Calculated properties

Within DD-PBE0 on HSE06 geometries, Pt substituting for Al (PtAl) in wurtzite AlN (charge -2, spin 1/2, about C1 symmetry, nucleus: N with 3 Al at 1.80 to 1.84 Å and 1 Pt at 2.06 Å, 2.06 Å from the atom with the most spin) is found to have an isotropic ¹⁴N hyperfine coupling a of 0.03 MHz, an axial ¹⁴N hyperfine coupling b (A∥ = a + 2b) of 4.41 MHz, a quadrupole coupling eQVzz/h of ¹⁴N of 1.70 MHz and a net spin on the atom (in its Voronoi cell) of 0.068 electrons.